| formula | symmetry | case | functional | remark | highest phonon wavenumber at q = 0 (without LO–TO splitting) [cm⁻¹] |
|---|---|---|---|---|---|
| HfAu2 | P6/mmm | on the lattice of HfCu2 | HISS | without LO-TO splitting | 269 |
| PbHf3O8 | P-43m, #215 | - | DFT-PBEsol | without LO-TO splitting | 663 |
| MoN (molybdenum mononitride) | P63/mmc, #194 | - | PET-OMat-S (machine-learned potential) | without LO-TO splitting | 595 |
| Ca3Sb2S4Te2 | R-3m | +0.75% biaxial strain in the (0001) plane | r2SCAN+D3(BJ) | without LO-TO splitting | 314 |